Simulation summary

Formula & Space group & System & Functional & Remark & Result \\
\hline
tetragonal (P42/nmc) ZrO2 with In on 6.25% of the cation sites and compensating vacancies on 1.56% of the O sites & - & clamped to the polar phase's (001) plane at -2% biaxial strain, in its own lowest orientation, one quasi-random Zr30In2O63 cell & r2SCAN & not checked against measurements & shortest edge of the pseudocubic cell 4.978 Å; middle edge of the pseudocubic cell 5.138 Å; longest edge of the pseudocubic cell 5.180 Å \\
ZrO$_{2}$ (polar orthorhombic Pca2₁) doped with Fe on 12.5% of the cation sublattice and charge-balanced by vacancies on 3.12% of O sites & - & stress-free, one quasi-random Zr28Fe4O62 cell & LDA & not checked against measurements; the gap is narrow, which makes responses unsure & mean optical permittivity 5.80 \\
the reaction SiF2I* → SiF2* + I* on Ni-terminated δ-Ni2Si(100) (axes b < a < c) & - & - & rev-vdW-DF2 & - & Si-I distance in the transition state (breaking bond) 3.83 Å; magnitude of the transition state's imaginary frequency (rigid slab) 38 cm-1; net Bader charge on the adsorbate in the transition state 0.01 e; zero-point correction to the forward barrier -0.01 eV \\
monoclinic ZrO$_{2}$ & - & Al-for-Zr substitution ($\mathrm{Al_{Zr}}$), charge 0, spin 1/2, about C1 symmetry, nucleus: O with 1 Al at 2.11 Å and 2 Zr at 2.32 to 2.34 Å, with the most spin & HSE06 & a lower, rearranged state exists & isotropic ¹⁷O hyperfine coupling a -49.2 MHz; axial ¹⁷O hyperfine coupling b (A∥ = a + 2b) -130 MHz; quadrupole coupling eQVzz/h of ¹⁷O -14.7 MHz; field-gradient asymmetry η 0.26; net spin on the atom (in its Voronoi cell) 0.894 electrons; net s spin on the atom (in its PAW sphere) 0.013 electrons \\
elementary step IrF$_{6}$* + Si* → IrF$_{5}$* + SiF* on Ir(111) & - & - & r²SCAN+rVV10//rev-vdW-DF2 & this method puts whole depositions too far uphill & reaction energy (each species adsorbed separately) -2.92 eV \\
cation-codoped polar orthorhombic Hf$_{0.5}$Zr$_{0.5}$O$_{2}$ containing In (12.5% of cation sites) and Ta (12.5% of cation sites) & - & stress-free, one quasi-random Hf12Zr12In4Ta4O64 cell & LDA & not checked against measurements & lattice constant a 5.198 Å; lattice constant b 4.985 Å; lattice constant c 5.015 Å \\
O2 adsorbed on bare wurtzite ZnO(10-10) & - & coverage 0.75 per nm², intact & rev-vdW-DF2//r²SCAN+rVV10 & not checked against measurements & adsorption energy (negative if bound) -0.16 eV \\
Ir3Ta & Pm-3m & slip by 1/2[1-10] on (111), between atomic planes 2.25 Å apart & LDA on r²SCAN geometries & not checked against measurements & unstable stacking fault energy (relaxed only along the normal) 1888 mJ/m²; fault energy after the whole slip (relaxed only along the normal) 889 mJ/m² \\